Relaxed structures from a DFT study of a vacancy of O in BeO (P63mc)

They can include metastable forms and reference structures, such as a clean host or a free molecule. Learned potentials proposed many of the starting structures, and made any amorphous part.

A periodic cell (Be112O111), relaxed in HSE06:
223
Lattice="-1.3454 -11.6513 4.3706 -9.4176 -6.9908 -4.3706 9.4176 2.3303 -8.7411" pbc="T T T"
O 0 -7.767 -11.462
O -1.345 -5.438 -11.462
O 1.346 -5.437 -11.461
O 2.698 -3.111 -11.452
Be 0.001 -6.214 -10.927
Be 1.35 -3.886 -10.924
O -1.345 -13.205 -9.276
O 0.001 -10.874 -9.276
O -1.344 -8.544 -9.277
O 1.348 -8.541 -9.276
O -2.69 -6.214 -9.276
O 0.003 -6.212 -9.276
O 2.696 -6.205 -9.276
O 1.355 -3.884 -9.276
O 5.377 -1.562 -9.276
Be 4.036 -5.402 -8.757
Be 2.721 -3.124 -8.757
Be 5.351 -3.125 -8.757
Be -1.344 -14.759 -8.741
Be 0.001 -12.429 -8.741
Be -1.345 -10.098 -8.743
Be 1.346 -10.096 -8.742
Be -2.691 -7.768 -8.743
Be 0.001 -7.766 -8.742
Be 2.694 -7.764 -8.741
Be -4.035 -5.437 -8.743
Be -1.344 -5.437 -8.742
Be 1.35 -5.434 -8.742
Be 0.005 -3.106 -8.742
Be 4.036 -0.782 -8.742
Be 6.726 -0.782 -8.741
Be 8.072 1.552 -8.742
O -1.342 -14.759 -7.09
O -2.69 -12.428 -7.092
O 0.003 -12.43 -7.09
O 2.691 -12.428 -7.091
O -4.036 -10.098 -7.093
O -1.345 -10.099 -7.091
O 1.346 -10.098 -7.091
O 4.036 -10.098 -7.091
O -5.381 -7.768 -7.092
O -2.691 -7.768 -7.091
O 0 -7.768 -7.091
O 2.691 -7.766 -7.092
O 5.382 -7.767 -7.092
O -4.036 -5.437 -7.091
O -1.346 -5.437 -7.091
O 1.345 -5.437 -7.091
O 4.036 -5.435 -7.102
O 6.728 -5.438 -7.091
O 0.001 -3.107 -7.092
O 2.693 -3.108 -7.102
O 5.38 -3.108 -7.102
O 8.072 -3.107 -7.092
O 4.036 -0.776 -7.092
O 6.727 -0.778 -7.092
Be -2.689 -15.535 -6.557
Be -4.036 -13.204 -6.558
Be -1.344 -13.205 -6.557
Be 1.35 -13.208 -6.554
Be -5.381 -10.874 -6.558
Be -2.691 -10.875 -6.558
Be 0.001 -10.876 -6.557
Be 2.691 -10.875 -6.557
Be -4.036 -8.545 -6.557
Be -1.345 -8.545 -6.557
Be 1.346 -8.544 -6.557
Be 4.036 -8.544 -6.557
Be -5.381 -6.214 -6.558
Be -2.691 -6.214 -6.556
Be 0 -6.214 -6.557
Be 2.691 -6.213 -6.561
Be 5.381 -6.213 -6.561
Be -1.345 -3.884 -6.557
Be 1.347 -3.884 -6.561
Be 4.036 -3.884 -6.576
Be 6.726 -3.884 -6.561
Be 2.692 -1.554 -6.562
Be 5.381 -1.554 -6.562
Be 8.072 -1.554 -6.557
Be 6.727 0.777 -6.557
O -5.38 -15.535 -4.906
O -2.687 -15.535 -4.905
O -6.727 -13.204 -4.906
O -4.036 -13.205 -4.906
O -1.344 -13.205 -4.906
O 1.351 -13.213 -4.905
O -5.381 -10.874 -4.906
O -2.691 -10.874 -4.906
O 0.002 -10.877 -4.906
O 2.691 -10.877 -4.906
O 5.38 -10.878 -4.905
O -6.725 -8.543 -4.904
O -4.037 -8.543 -4.904
O -1.345 -8.545 -4.906
O 1.346 -8.545 -4.906
O 4.037 -8.545 -4.906
O 6.727 -8.545 -4.906
O -5.381 -6.214 -4.906
O -2.692 -6.214 -4.904
O 0 -6.214 -4.905
O 2.692 -6.213 -4.909
O 5.381 -6.214 -4.909
O -1.345 -3.884 -4.905
O 1.346 -3.883 -4.909
O 4.036 -3.884 -4.913
O 6.727 -3.883 -4.909
O 2.691 -1.554 -4.909
O 5.382 -1.554 -4.909
Be -6.727 -14.758 -4.372
Be -4.035 -14.758 -4.372
Be -5.381 -12.427 -4.372
Be -2.69 -12.428 -4.372
Be 0.002 -12.433 -4.371
Be -6.726 -10.097 -4.371
Be -4.036 -10.097 -4.371
Be -1.345 -10.099 -4.372
Be 1.346 -10.099 -4.372
Be 4.036 -10.099 -4.372
Be -8.072 -7.768 -4.371
Be -5.381 -7.764 -4.369
Be -2.691 -7.768 -4.371
Be 0 -7.768 -4.372
Be 2.691 -7.767 -4.373
Be 5.382 -7.767 -4.373
Be -6.723 -5.439 -4.369
Be -4.039 -5.439 -4.369
Be -1.346 -5.437 -4.371
Be 1.346 -5.437 -4.374
Be 4.036 -5.435 -4.376
Be 6.727 -5.437 -4.374
Be -2.691 -3.108 -4.371
Be 0 -3.107 -4.373
Be 2.693 -3.108 -4.376
Be 5.38 -3.108 -4.375
Be 1.346 -0.777 -4.373
Be 4.036 -0.777 -4.374
O -8.072 -17.089 -2.72
O -6.726 -14.758 -2.72
O -4.036 -14.758 -2.72
O -8.072 -12.427 -2.72
O -5.381 -12.427 -2.72
O -2.691 -12.427 -2.72
O 0.001 -12.429 -2.721
O -6.726 -10.095 -2.719
O -4.037 -10.095 -2.719
O -1.345 -10.098 -2.72
O 1.346 -10.098 -2.721
O 4.036 -10.098 -2.721
O -5.381 -7.76 -2.711
O -2.69 -7.768 -2.72
O 0 -7.768 -2.72
O 2.691 -7.767 -2.721
O 5.383 -7.767 -2.721
O -4.043 -5.441 -2.711
O -1.348 -5.438 -2.719
O 1.345 -5.437 -2.721
O 4.036 -5.437 -2.722
O -2.693 -3.109 -2.719
O 0 -3.108 -2.721
O 2.691 -3.107 -2.722
O 1.346 -0.777 -2.72
Be -8.072 -15.535 -2.186
Be -5.381 -15.535 -2.186
Be -9.417 -13.205 -2.186
Be -6.727 -13.204 -2.186
Be -4.036 -13.204 -2.186
Be -1.345 -13.204 -2.187
Be -8.071 -10.873 -2.186
Be -5.381 -10.873 -2.186
Be -2.691 -10.873 -2.186
Be 0 -10.875 -2.187
Be 2.691 -10.874 -2.187
Be -6.726 -8.539 -2.183
Be -4.036 -8.539 -2.183
Be -1.345 -8.544 -2.186
Be 1.346 -8.544 -2.187
Be 4.037 -8.544 -2.187
Be -5.381 -6.214 -2.151
Be -2.695 -6.216 -2.183
Be -0.001 -6.214 -2.187
Be 2.691 -6.213 -2.188
Be -4.04 -3.887 -2.183
Be -1.347 -3.885 -2.187
Be 1.346 -3.884 -2.187
Be 0 -1.554 -2.187
Be 2.691 -1.554 -2.187
O -9.415 -17.865 -0.533
O -8.071 -15.537 -0.533
O -5.382 -15.537 -0.533
O -6.726 -13.204 -0.535
O -4.036 -13.205 -0.535
O -1.346 -13.204 -0.535
O -5.381 -10.873 -0.535
O -2.693 -10.872 -0.535
O 0 -10.874 -0.535
O 2.691 -10.874 -0.535
O -4.041 -8.535 -0.535
O -1.347 -8.543 -0.535
O 1.345 -8.544 -0.535
O -2.7 -6.214 -0.535
O -0.003 -6.213 -0.535
O -1.346 -3.884 -0.535
O 1.346 -3.883 -0.535
O 0 -1.554 -0.535
Be -6.727 -14.758 0
Be -5.381 -12.427 -0.001
Be -2.692 -12.427 -0.001
Be -4.039 -10.094 0
Be -1.346 -10.097 -0.001
Be 1.345 -10.097 -0.001
Be -2.695 -7.765 -0.001
Be -0.001 -7.767 -0.001
Be -1.35 -5.436 0
Be 1.344 -5.437 -0.001
Be 0 -3.107 -0.001
O -2.691 -12.428 1.65
O -1.345 -10.098 1.651
O 0.001 -7.768 1.651
Be -4.037 -13.206 2.184
Be -2.691 -10.874 2.184
Be 0.001 -10.875 2.185
Be -1.345 -8.544 2.184

A periodic cell (Be112O111), relaxed in HSE06:
223
Lattice="-1.3454 -11.6513 4.3706 -9.4176 -6.9908 -4.3706 9.4176 2.3303 -8.7411" pbc="T T T"
O -0.001 -7.768 -11.461
O -1.346 -5.438 -11.461
O 1.345 -5.438 -11.461
O 2.697 -3.112 -11.451
Be 0 -6.215 -10.926
Be 1.349 -3.887 -10.924
O -1.345 -13.206 -9.275
O 0 -10.875 -9.275
O -1.345 -8.545 -9.276
O 1.347 -8.542 -9.275
O -2.691 -6.215 -9.276
O 0.002 -6.213 -9.275
O 2.695 -6.206 -9.275
O 1.355 -3.885 -9.275
O 5.376 -1.563 -9.275
Be 4.036 -5.403 -8.756
Be 2.721 -3.125 -8.756
Be 5.351 -3.126 -8.756
Be -1.345 -14.76 -8.74
Be 0 -12.43 -8.74
Be -1.346 -10.099 -8.742
Be 1.345 -10.097 -8.741
Be -2.691 -7.769 -8.742
Be 0 -7.767 -8.741
Be 2.694 -7.765 -8.741
Be -4.036 -5.438 -8.742
Be -1.345 -5.438 -8.741
Be 1.35 -5.435 -8.741
Be 0.004 -3.107 -8.741
Be 4.036 -0.783 -8.741
Be 6.725 -0.783 -8.741
Be 8.071 1.551 -8.742
O -1.343 -14.76 -7.089
O -2.691 -12.429 -7.091
O 0.002 -12.431 -7.089
O 2.69 -12.429 -7.09
O -4.037 -10.099 -7.092
O -1.346 -10.1 -7.091
O 1.345 -10.099 -7.09
O 4.035 -10.098 -7.09
O -5.382 -7.769 -7.091
O -2.692 -7.769 -7.09
O -0.001 -7.768 -7.09
O 2.691 -7.767 -7.091
O 5.381 -7.768 -7.091
O -4.037 -5.438 -7.09
O -1.346 -5.438 -7.09
O 1.344 -5.438 -7.091
O 4.036 -5.436 -7.101
O 6.727 -5.439 -7.091
O 0 -3.108 -7.091
O 2.692 -3.109 -7.101
O 5.379 -3.109 -7.101
O 8.071 -3.108 -7.091
O 4.036 -0.777 -7.091
O 6.726 -0.778 -7.091
Be -2.69 -15.536 -6.556
Be -4.037 -13.205 -6.557
Be -1.345 -13.206 -6.557
Be 1.349 -13.209 -6.553
Be -5.382 -10.875 -6.557
Be -2.692 -10.876 -6.557
Be 0 -10.877 -6.556
Be 2.69 -10.876 -6.556
Be -4.037 -8.545 -6.557
Be -1.346 -8.546 -6.557
Be 1.345 -8.545 -6.557
Be 4.036 -8.545 -6.556
Be -5.382 -6.215 -6.557
Be -2.692 -6.215 -6.556
Be -0.001 -6.215 -6.556
Be 2.69 -6.214 -6.561
Be 5.381 -6.214 -6.561
Be -1.346 -3.885 -6.556
Be 1.346 -3.885 -6.561
Be 4.036 -3.885 -6.575
Be 6.725 -3.885 -6.561
Be 2.691 -1.555 -6.561
Be 5.38 -1.555 -6.561
Be 8.072 -1.555 -6.556
Be 6.726 0.776 -6.557
O -5.381 -15.536 -4.905
O -2.688 -15.536 -4.905
O -6.728 -13.205 -4.905
O -4.036 -13.205 -4.905
O -1.345 -13.206 -4.905
O 1.35 -13.214 -4.905
O -5.382 -10.875 -4.905
O -2.692 -10.875 -4.905
O 0.001 -10.878 -4.905
O 2.69 -10.878 -4.905
O 5.38 -10.878 -4.905
O -6.726 -8.544 -4.903
O -4.038 -8.544 -4.903
O -1.346 -8.546 -4.905
O 1.345 -8.546 -4.905
O 4.036 -8.546 -4.905
O 6.727 -8.546 -4.905
O -5.382 -6.215 -4.905
O -2.693 -6.215 -4.903
O -0.001 -6.215 -4.905
O 2.691 -6.214 -4.908
O 5.38 -6.215 -4.908
O -1.346 -3.885 -4.905
O 1.345 -3.884 -4.908
O 4.036 -3.884 -4.912
O 6.726 -3.884 -4.908
O 2.69 -1.555 -4.908
O 5.381 -1.555 -4.908
Be -6.727 -14.759 -4.371
Be -4.035 -14.759 -4.371
Be -5.382 -12.428 -4.371
Be -2.691 -12.429 -4.371
Be 0.001 -12.434 -4.37
Be -6.727 -10.098 -4.37
Be -4.037 -10.098 -4.37
Be -1.345 -10.1 -4.371
Be 1.345 -10.1 -4.371
Be 4.035 -10.1 -4.371
Be -8.073 -7.769 -4.37
Be -5.382 -7.765 -4.369
Be -2.691 -7.769 -4.37
Be 0 -7.769 -4.371
Be 2.691 -7.768 -4.372
Be 5.381 -7.768 -4.372
Be -6.724 -5.44 -4.368
Be -4.04 -5.44 -4.368
Be -1.347 -5.438 -4.37
Be 1.345 -5.438 -4.373
Be 4.036 -5.436 -4.375
Be 6.726 -5.438 -4.373
Be -2.692 -3.109 -4.37
Be 0 -3.108 -4.372
Be 2.692 -3.109 -4.375
Be 5.379 -3.109 -4.375
Be 1.345 -0.778 -4.372
Be 4.036 -0.778 -4.373
O -8.073 -17.09 -2.72
O -6.727 -14.759 -2.719
O -4.037 -14.759 -2.719
O -8.073 -12.428 -2.72
O -5.382 -12.428 -2.72
O -2.692 -12.428 -2.72
O 0 -12.43 -2.72
O -6.727 -10.095 -2.719
O -4.037 -10.096 -2.718
O -1.346 -10.099 -2.72
O 1.345 -10.099 -2.72
O 4.036 -10.099 -2.72
O -5.382 -7.761 -2.71
O -2.691 -7.769 -2.719
O -0.001 -7.768 -2.72
O 2.69 -7.768 -2.72
O 5.382 -7.768 -2.72
O -4.043 -5.442 -2.71
O -1.349 -5.439 -2.718
O 1.344 -5.438 -2.721
O 4.036 -5.438 -2.722
O -2.694 -3.11 -2.718
O -0.001 -3.108 -2.72
O 2.69 -3.108 -2.721
O 1.345 -0.778 -2.72
Be -8.073 -15.536 -2.185
Be -5.382 -15.536 -2.185
Be -9.418 -13.205 -2.186
Be -6.727 -13.205 -2.186
Be -4.037 -13.205 -2.186
Be -1.346 -13.205 -2.186
Be -8.072 -10.874 -2.185
Be -5.382 -10.873 -2.186
Be -2.692 -10.874 -2.185
Be 0 -10.876 -2.186
Be 2.69 -10.875 -2.186
Be -6.727 -8.54 -2.183
Be -4.037 -8.54 -2.183
Be -1.346 -8.545 -2.185
Be 1.345 -8.545 -2.186
Be 4.036 -8.545 -2.186
Be -5.382 -6.215 -2.15
Be -2.696 -6.217 -2.182
Be -0.002 -6.215 -2.186
Be 2.69 -6.214 -2.187
Be -4.041 -3.888 -2.182
Be -1.347 -3.886 -2.186
Be 1.345 -3.885 -2.187
Be -0.001 -1.555 -2.186
Be 2.691 -1.555 -2.186
O -9.416 -17.866 -0.532
O -8.072 -15.538 -0.532
O -5.383 -15.538 -0.532
O -6.727 -13.205 -0.534
O -4.037 -13.206 -0.534
O -1.347 -13.205 -0.535
O -5.382 -10.874 -0.534
O -2.693 -10.873 -0.534
O -0.001 -10.875 -0.535
O 2.69 -10.875 -0.535
O -4.041 -8.536 -0.534
O -1.348 -8.544 -0.534
O 1.344 -8.545 -0.534
O -2.701 -6.215 -0.534
O -0.004 -6.214 -0.534
O -1.347 -3.885 -0.534
O 1.345 -3.884 -0.535
O -0.001 -1.555 -0.535
Be -6.727 -14.759 0.001
Be -5.382 -12.428 0
Be -2.692 -12.428 0
Be -4.04 -10.095 0.001
Be -1.347 -10.098 0
Be 1.345 -10.098 -0.001
Be -2.696 -7.766 0
Be -0.002 -7.768 0
Be -1.351 -5.437 0
Be 1.344 -5.438 -0.001
Be -0.001 -3.108 -0.001
O -2.692 -12.429 1.651
O -1.346 -10.099 1.651
O 0 -7.768 1.651
Be -4.038 -13.207 2.185
Be -2.691 -10.875 2.185
Be 0 -10.876 2.186
Be -1.346 -8.545 2.185

A periodic cell (Be112O111, charge -1, net moment 1 μB), relaxed in HSE06:
223
Lattice="-1.3454 -11.6513 4.3706 -9.4176 -6.9908 -4.3706 9.4176 2.3303 -8.7411" pbc="T T T"
O -0.005 -7.78 -11.461
O 2.674 -3.119 -11.501
O 1.351 -5.485 -11.403
O -1.351 -5.443 -11.448
Be 1.322 -3.9 -10.991
Be 0 -6.223 -10.918
O -1.335 -13.234 -9.266
O 0 -10.88 -9.28
O -1.347 -8.551 -9.278
O 1.346 -8.549 -9.277
O -2.691 -6.22 -9.278
O -0.006 -6.223 -9.264
O 2.7 -6.223 -9.266
O 1.344 -3.887 -9.28
O 4.033 -3.886 -9.288
O 5.382 -1.558 -9.283
Be -0.005 -12.459 -8.753
Be 1.347 -5.436 -8.755
Be 0.004 -3.109 -8.755
Be 2.683 -3.114 -8.759
Be 5.378 -3.113 -8.752
Be 4.034 -0.785 -8.756
Be -1.276 -14.959 -8.703
Be -1.344 -10.109 -8.747
Be 1.345 -10.106 -8.748
Be -2.691 -7.772 -8.746
Be -0.001 -7.773 -8.743
Be 2.694 -7.771 -8.743
Be -4.035 -5.44 -8.749
Be -1.347 -5.441 -8.741
Be 4.039 -5.438 -8.748
Be 6.73 -0.775 -8.749
Be 8.114 1.575 -8.739
O -2.698 -12.421 -7.09
O -0.002 -12.429 -7.094
O 2.692 -12.433 -7.097
O -4.038 -10.095 -7.095
O -1.346 -10.1 -7.094
O 1.347 -10.101 -7.096
O 4.039 -10.1 -7.094
O -5.378 -7.766 -7.101
O -2.69 -7.769 -7.095
O 0.001 -7.772 -7.091
O 2.692 -7.771 -7.092
O 5.383 -7.767 -7.101
O -4.024 -5.436 -7.1
O -1.343 -5.439 -7.09
O 1.347 -5.439 -7.094
O 4.04 -5.437 -7.093
O 6.735 -5.447 -7.089
O 0.002 -3.106 -7.093
O 2.692 -3.108 -7.097
O 5.383 -3.114 -7.097
O 8.071 -3.114 -7.094
O 4.037 -0.783 -7.103
O 6.726 -0.783 -7.095
O -1.381 -14.733 -7.034
Be -4.037 -13.204 -6.561
Be -1.353 -13.201 -6.556
Be 1.337 -13.228 -6.587
Be -5.387 -10.865 -6.557
Be -2.695 -10.875 -6.562
Be 0.001 -10.883 -6.566
Be 2.692 -10.882 -6.564
Be -4.042 -8.541 -6.559
Be -1.347 -8.548 -6.561
Be 1.347 -8.549 -6.562
Be 4.042 -8.546 -6.56
Be -5.385 -6.21 -6.568
Be -2.69 -6.214 -6.56
Be 0.003 -6.215 -6.562
Be 2.693 -6.214 -6.563
Be 5.389 -6.218 -6.558
Be -1.342 -3.883 -6.562
Be 1.348 -3.884 -6.564
Be 4.036 -3.885 -6.562
Be 6.731 -3.897 -6.558
Be 2.692 -1.556 -6.563
Be 5.383 -1.56 -6.564
Be 8.072 -1.561 -6.561
Be 6.729 0.774 -6.562
Be -2.696 -15.533 -6.549
O -5.382 -15.536 -4.912
O -2.699 -15.539 -4.894
O -6.725 -13.202 -4.912
O -4.038 -13.202 -4.907
O -1.348 -13.195 -4.897
O 1.344 -13.211 -4.92
O -5.386 -10.867 -4.908
O -2.694 -10.871 -4.908
O 0 -10.874 -4.912
O 2.691 -10.878 -4.913
O 5.383 -10.877 -4.906
O -6.747 -8.521 -4.895
O -4.04 -8.543 -4.91
O -1.347 -8.544 -4.911
O 1.343 -8.545 -4.911
O 4.028 -8.544 -4.911
O 6.685 -8.542 -4.926
O -5.362 -6.213 -4.921
O -2.686 -6.213 -4.909
O 0.002 -6.213 -4.91
O 2.691 -6.213 -4.911
O 5.378 -6.212 -4.908
O -1.342 -3.883 -4.91
O 1.349 -3.882 -4.91
O 4.035 -3.882 -4.908
O 6.729 -3.894 -4.908
O 2.692 -1.551 -4.912
O 5.383 -1.56 -4.913
Be -6.726 -14.757 -4.378
Be -4.038 -14.758 -4.373
Be -5.383 -12.42 -4.376
Be -2.691 -12.425 -4.372
Be 0.002 -12.431 -4.381
Be -6.741 -10.066 -4.373
Be -4.042 -10.091 -4.376
Be -1.347 -10.098 -4.378
Be 1.347 -10.1 -4.381
Be 4.045 -10.1 -4.381
Be -5.41 -7.758 -4.381
Be -2.698 -7.767 -4.377
Be -0.002 -7.767 -4.379
Be 2.691 -7.767 -4.38
Be 5.382 -7.766 -4.378
Be 6.747 -5.467 -4.374
Be -4.044 -5.437 -4.378
Be -1.345 -5.437 -4.376
Be 1.347 -5.434 -4.376
Be 4.039 -5.435 -4.375
Be -2.689 -3.107 -4.375
Be 0.004 -3.104 -4.375
Be 2.691 -3.099 -4.368
Be 5.385 -3.114 -4.375
Be 4.037 -0.778 -4.376
Be -8.21 -7.615 -4.33
O -6.718 -14.75 -2.731
O -4.033 -14.756 -2.722
O -8.071 -12.431 -2.724
O -5.378 -12.427 -2.724
O -2.689 -12.426 -2.721
O 0.004 -12.429 -2.728
O -6.723 -10.108 -2.719
O -4.034 -10.097 -2.722
O -1.344 -10.097 -2.728
O 1.348 -10.098 -2.732
O 4.037 -10.099 -2.729
O -5.381 -7.772 -2.722
O -2.69 -7.768 -2.725
O -0.002 -7.766 -2.731
O 2.69 -7.764 -2.73
O 5.371 -7.766 -2.721
O -4.038 -5.439 -2.726
O -1.346 -5.438 -2.725
O 1.345 -5.435 -2.726
O 4.033 -5.432 -2.723
O -2.689 -3.108 -2.724
O 0.002 -3.108 -2.731
O 2.688 -3.097 -2.719
O 1.349 -0.758 -2.719
Be -8.069 -15.542 -2.197
Be -5.38 -15.535 -2.193
Be -9.416 -13.215 -2.189
Be -6.724 -13.206 -2.19
Be -4.034 -13.204 -2.189
Be -1.341 -13.204 -2.19
Be -8.072 -10.877 -2.19
Be -5.381 -10.876 -2.19
Be -2.689 -10.872 -2.187
Be 0.002 -10.876 -2.195
Be 2.697 -10.879 -2.202
Be -6.726 -8.555 -2.184
Be -4.04 -8.541 -2.191
Be -1.346 -8.545 -2.19
Be 1.346 -8.54 -2.201
Be 4.035 -8.544 -2.194
Be -5.404 -6.213 -2.215
Be -2.695 -6.215 -2.191
Be 0 -6.213 -2.191
Be 2.691 -6.211 -2.192
Be -4.037 -3.887 -2.193
Be -1.342 -3.882 -2.189
Be 1.347 -3.876 -2.187
Be 0.011 -1.544 -2.184
Be 2.676 -1.523 -2.158
O -8.06 -15.52 -0.551
O 0.006 -10.872 -0.554
O 2.703 -10.881 -0.562
O 1.349 -8.533 -0.562
O -0.017 -1.595 -0.555
O -5.375 -15.533 -0.542
O -6.721 -13.203 -0.539
O -4.032 -13.204 -0.539
O -1.34 -13.202 -0.539
O -5.377 -10.877 -0.538
O -2.684 -10.873 -0.538
O -4.032 -8.545 -0.539
O -1.341 -8.547 -0.541
O -2.691 -6.221 -0.539
O 0 -6.215 -0.541
O -1.349 -3.896 -0.54
O 1.346 -3.889 -0.538
Be -8.158 -17.139 -0.143
Be -6.728 -14.767 -0.008
Be -5.378 -12.43 -0.003
Be -2.685 -12.426 0
Be 0.005 -12.415 0.008
Be -4.031 -10.098 -0.003
Be -1.331 -10.102 0.009
Be 1.36 -10.091 -0.038
Be -2.685 -7.775 0.002
Be 0.002 -7.77 -0.005
Be -1.347 -5.442 -0.004
Be 1.347 -5.436 -0.004
Be 0.001 -3.112 -0.006
O -2.689 -12.429 1.642
O 1.397 -10.07 1.567
O 0.004 -7.769 1.64
O -1.326 -10.106 1.651
Be -4.027 -13.203 2.188
Be -2.676 -10.873 2.186
Be 0.076 -10.83 2.244
Be -1.326 -8.574 2.213
